Q: What does DFT-r2SCAN give for Ir-193 Mossbauer data on Sc3IrAg2 in Cmmm, orthorhombic?
A: The isomeric shift of iridium referred to Ir metal is 1.91 mm/s.

Q: What does DFT-r2SCAN give for Ir-193 Mossbauer data on ordered HfCoIrGa0.5Al0.5 in P-4m2, tetragonal?
A: The isomeric shift of iridium referred to Ir metal is 0.99 mm/s.

Task: estimate the DFT-r2SCAN result for Ir-193 Mossbauer data on YIrGa4Al in P4/mmm, tetragonal.
Answer: isomeric shift of iridium referred to Ir metal -0.10 mm/s

Task: estimate the DFT-r2SCAN result for Ir-193 Mossbauer data on La2RhIrGe2 in Pmc2_1, orthorhombic.
Answer: isomeric shift of iridium referred to Ir metal 0.55 mm/s

Task: estimate the DFT-r2SCAN result for Ir-193 Mossbauer data on VRuIr in Cmcm, orthorhombic.
Answer: isomeric shift of iridium referred to Ir metal 1.31 mm/s

Q: What does DFT-r2SCAN give for Ir-193 Mossbauer data on Y3RuIr2 in P-3m1, trigonal?
A: The isomeric shift of iridium referred to Ir metal is 1.32 mm/s.

Q: What does DFT-r2SCAN give for Ir-193 Mossbauer data on Sc2IrGe in P2_1/m, monoclinic?
A: The isomeric shift of iridium referred to Ir metal is 1.58 mm/s.

Q: What does DFT-r2SCAN give for Ir-193 Mossbauer data on CaIrO3 in R-3c, rhombohedral?
A: The isomeric shift of iridium referred to Ir metal is -1.21 mm/s.

Task: estimate the DFT-r2SCAN result for Ir-193 Mossbauer data on Sr2IrZn6 in P-3m1, trigonal.
Answer: isomeric shift of iridium referred to Ir metal 0.07 mm/s

Q: What does DFT-r2SCAN give for Ir-193 Mossbauer data on ZrCoIrZn in F-43m, cubic?
A: The isomeric shift of iridium referred to Ir metal is 0.92 mm/s.

Q: What does DFT-r2SCAN give for Ir-193 Mossbauer data on Sc4Ir2Cu3 in P-3m1, trigonal?
A: The isomeric shift of iridium referred to Ir metal is 2.32 mm/s.

Task: estimate the DFT-r2SCAN result for Ir-193 Mossbauer data on IrAu2Zn3 in Cmmm, orthorhombic.
Answer: isomeric shift of iridium referred to Ir metal -0.98 mm/s